First-principles data

With r²SCAN, we obtain for an N dangling bond (backed by two Si) near the interface of SiO2 on Si3N4 (model 2) (depth in a-Si<sub>3</sub>N<sub>4</sub> = 0.9 Å, relative to interface 2) (remark: one site in one model; shallow levels aren't counted) a lowest-formation-energy charge state with the Fermi level at the valence band edge of amorphous Si<sub>3</sub>N<sub>4</sub> of 0.00 e and a stable defect charge for the Fermi level at the bottom of the conduction band of amorphous Si<sub>3</sub>N<sub>4</sub> of -1 e.